First-principles data

Calculations on Ta4W2Mo3 [P-3m1] with RPA@r²SCAN yield a heat of formation of -0.13 eV atom⁻¹.
With AM05, we obtain for SnGeSc4Se8 [R3m] (remark: doubtful: it includes the strain energy of another functional's geometry) a heat of formation of -1.20 eV atom⁻¹.
Calculations on GaAl<sub>6</sub>BN<sub>8</sub> [P3m1] with DFT-PBEsol yield a heat of formation of -1.21 eV atom⁻¹.
With DFT-PBEsol, we obtain for MgHg<sub>4</sub>S<sub>5</sub> [P6<sub>3</sub>mc] (remark: doubtful: two programs disagree under PBEsol) a heat of formation of -0.42 eV atom⁻¹.
With DFT-PBEsol, we obtain for MnRhAgSn [F-43m] a heat of formation of -0.06 eV atom⁻¹.
With DFT-PBEsol, we obtain for Fe<sub>6</sub>AlGe [P4/mmm] a heat of formation of -0.16 eV atom⁻¹.
Calculations on MgYRh<sub>2</sub>Si<sub>2</sub> [P-3m1] with DFT-HSE06 yield a heat of formation of -1.02 eV atom⁻¹.
With SOGGA, we obtain for CGe<sub>11</sub>Si<sub>2</sub> [R3m] (remark: doubtful: it includes the strain energy of another functional's geometry) a heat of formation of 0.20 eV atom⁻¹.